Simulation summary

## GaAlBAs3 (C2221)
r2SCAN results
calculated energy gap: 1.41 eV

## Gd-Cu-Al compound GdCuAl₂ (R3̄m)
PBE+U results
formation energy per atom: -0.44 eV/atom

## Ru7Pt3 (Amm2), +2.4% uniaxial strain along [001], other dimensions held
LDA results
near-Fermi-level density of states (DOS, window half-width ≈ 0.2 eV): 1.051 states/eV per atom

## TaSiCSn (Pmm2), -2.4% biaxial strain in the (001) plane
PBE results
remark: doubtful
elastic strain energy: 13.92 meV per atom